Simulation summary

Compound & Space group & Case & Functional & Remark & Result \\
\hline
Tb6ThSe8 & C2/m & - & DFT (r2SCAN) & - & ΔH$_f$ -2.08 eV atom⁻¹ \\
Li$_3$I$_2$Br & Cmc2$_1$ & - & r2SCAN+rVV10 & - & volume per atom 29.4 Å³ per atom \\
Mo$_6$Mg$_3$Rb$_2$O$_{16}$ & P$\bar{3}$m1 & - & DFT (r2SCAN) & - & volume per atom 12.6 Å³ per atom \\
perovskite NiLaO$_3$ & R$\bar{3}$c & (11$\bar{2}$0)-oriented surface & DFT (r2SCAN) & - & surface energy σ 1.29 J m⁻² \\
TiFeOs2Al2 & Cmmm & (311) surface & DFT (r2SCAN) & - & surface energy σ 2.40 J m⁻² \\
BeCdS$_2$ & I$\bar{4}$2d & (102)-oriented surface & DFT (r2SCAN) & - & surface energy σ 0.52 J m⁻² \\
UTlO$_3$ & Pm$\bar{3}$m & - & DFT (r2SCAN) & - & volume per atom 16.2 Å³ per atom \\
Al$_{13}$Fe$_3$ & R3c & (11$\bar{2}$0)-oriented surface, spin polarisation off & DFT (r2SCAN) & - & work function Φ 4.18 eV \\
Al$_2$In$_4$S$_9$ & Cmc2$_1$ & (010)-oriented surface, against: water & band alignment (HSE06, as a correction to r2SCAN+rVV10) & - & CBM energy above the H⁺/H₂ level at pH 7 (HSE06) -0.59 eV; band-edge overpotential for oxygen evolution χ(O₂) at pH 7 (HSE06) 2.02 eV; limiting driving force for water splitting at pH 7 (HSE06) -0.59 eV \\
VGeSi & P4/nmm & (001)-oriented surface, slab: large & RPBE & - & DFT-RPBE adsorption energy E$_{ads}$ of H -0.10 eV; *OH adsorption energy ΔE from RPBE -0.15 eV; difference in adsorption energy (H minus OH) calculated with the RPBE functional 0.05 eV \\
MgSc$_4$Sb$_4$Te & Immm & - & r2SCAN+rVV10 & - & ΔH$_f$ -1.05 eV atom⁻¹ \\
MoPb$_{12}$KS$_{14}$ & P1 & - & r2SCAN+rVV10 & the magnetic order is undecided & total magnetic moment per atom 0.11 μB/atom \\
PdBeSe$_2$ & P4$_2$/mmc & - & hybrid DFT (HSE06) & - & computed minimum vertical gap between the valence and conduction bands 1.80 eV; computed E$_g$^SOC 1.12 eV \\
V$_2$Mg$_{21}$O$_{24}$ & P2/m & - & r2SCAN+U & - & total magnetic moment per atom 0.00 μB/atom \\
Mn3Rh4PdAgIn3 & P21 & - & DFT (r2SCAN) & - & maximum on-site magnetic moment 4.09 Bohr magnetons; spontaneous magnetization 0.84 T; magnitude of the spin polarization at the Fermi level 12 %; energy by which FM order is favored over the best competing order 13 meV per magnetic atom \\
Ta$_2$HfN & P4/nmm & (110)-oriented surface & DFT (r2SCAN) & - & surface energy σ 2.21 J m⁻² \\
Cu$_4$Pd$_{10}$Ta & I4/m & - & DFT (r2SCAN) & - & ΔH$_f$ -0.23 eV atom⁻¹ \\
FeScP & Pnma & - & DFT (r2SCAN) & - & maximum on-site magnetic moment 2.44 Bohr magnetons; spontaneous magnetization 0.54 T; magnitude of the spin polarization at the Fermi level 69 %; energy by which FM order is favored over the best competing order 48 meV per magnetic atom \\
Sn$_7$Ge$_{15}$IrO$_{48}$P & P1 & start: r²SCAN & GW (G₀W₀@r2SCAN) & - & computed E$_{gap}$ 2.83 eV \\
pyrochlore Lu2Ge2O7 & Fd-3m & - & DFT (r2SCAN) & - & bulk modulus B 226 GPa \\
Sc$_2$LiKTe$_4$ & R$\bar{3}$m & - & r2SCAN+rVV10 & - & shear elastic modulus 23 GPa; E-modulus 58 GPa \\
PtRuLaSi$_2$ & P4/nmm & - & DFT (r2SCAN) & - & calculated density 9.11 g/cm³; energy relative to competing phases 8 meV atom⁻¹; atomisation energy per atom 6.12 eV atom⁻¹; N(E$_F$) 0.43 per eV per atom \\
WTaAlMgN$_4$ & Pmn2$_1$ & (110)-oriented surface & DFT (r2SCAN) & - & surface energy σ 2.55 J m⁻² \\
Sm$_2$Zr$_2$O$_7$ (samarium zirconate) & Fd$\bar{3}$m & - & DFT (r2SCAN) & 4f moments left out & total magnetic moment per atom 0.00 μB/atom \\
Hf$_{13}$Ca$_6$N$_{19}$ & R$\bar{3}$ & - & DFT (r2SCAN) & - & shear elastic modulus 161 GPa; E-modulus 386 GPa \\
WAl$_2$O$_6$ & P4$_2$/mnm & - & HSEsol & - & total magnetic moment per atom 0.00 μB/atom \\
Na$_2$Pt(OH)$_6$ (sodium hexahydroxyplatinate) & P$\bar{3}$ & - & r2SCAN+rVV10 & - & ΔH$_f$ -1.22 eV atom⁻¹ \\
TaVNi & Cmcm & - & DFT (r2SCAN) & the magnetic order is undecided & total magnetic moment per atom 0.38 μB/atom \\
Li3CdAsSe & R-3m & neutral Se vacancy & r2SCAN+rVV10 & - & M$_{tot}$(with vacancy) − M$_{tot}$(pristine) 0.00 Bohr magnetons \\
GdAl & Pbcm & - & DFT (r2SCAN) & - & volume per atom 24.2 Å³ per atom \\
ScNbGe & P4/nmm & (001) surface & DFT (r2SCAN) & - & work function Φ 2.56 eV \\
BiHfS3Cl & Pnma & - & a learned potential, on slabs that it relaxed and DFT didn't & - & area-weighted surface energy of the Wulff shape (MLIP-relaxed slabs, no DFT relaxation) 0.22 J m⁻²; relative area of the predominant {hkl} family on the equilibrium crystal shape (ECS), from MLIP-optimized slabs without DFT reoptimization 64 %; Wulff shape flatness (MLIP-relaxed slabs, no DFT relaxation) 1.08; elongation of the Wulff construction from slabs optimized with a machine learning interatomic potential but not with DFT 2.99; sphericity Ψ of the Wulff construction from slabs optimized with a machine-learned interatomic potential and not with DFT 0.76 \\